Calculations on an YMnFeGe2(100) slab [I-4m2, tetragonal] (3.9 Å thick) with DFT-PBEsol yield a theoretical energy gap of 0.00 eV.
Measurements on GaSb0.75As0.25 (alloy, F-43m) find a band gap of 0.68 eV (polycrystal, 300 K, optical). With DFT-HSE06, we obtain for ordered GaSb0.75As0.25 [Amm2, orthorhombic] a theoretical energy gap of 0.36 eV.
With DFT-PBEsol, we obtain for a CdZn2SeTe2(100) slab [I-4m2, tetragonal] (8.6 Å thick) a theoretical energy gap of 1.33 eV.
Calculations on a ScBiS3(100) slab [P21/m, monoclinic] (12.2 Å thick) with DFT-r2SCAN yield a theoretical energy gap of 0.98 eV.
With DFT-PBEsol, we obtain for a Fr2NbBr6(111) slab [Fm-3m, cubic] (12.4 Å thick) a theoretical energy gap of 0.00 eV.
Calculations on an iridium diboride(100) slab [Pmmn, orthorhombic] (6.3 Å thick) with DFT-HSE06 yield a theoretical energy gap of 0.00 eV.
Calculations on a BaLa3(110) slab [P4/mmm, tetragonal] (5.2 Å thick) with DFT-HSE06 yield a theoretical energy gap of 0.00 eV.
Calculations on In6Al4P7NAs2 [Pm, monoclinic] with DFT-r2SCAN yield a theoretical energy gap of 0.18 eV.